DFT results

CaCu₂O₄ in No. 88
functional: strained cells' stresses (r2SCAN+U+rVV10)
input longitudinal modulus for the AMSET calculation: 215 GPa